## bare MgO(100), surface Mg atom (bonded to 4 O, and to F of the adsorbate; level with the adsorbate-free surface's top heavy atom; one of 3 alike) beside reacted XeF2 (split into Xe (with no bond to the surface) and 2 × F (on Mg)), coverage 0.71 per nm²
r2SCAN ΔSCF on r2SCAN+rVV10 geometries results
remark: its lab check passed, but had no case like this; its calibration, in a metal, may not carry over; other products may be lower
binding energy Eb of the magnesium 2p3/2 level with respect to the vacuum level of the surface without adsorbates (calibrated to one measured line): 54.24 eV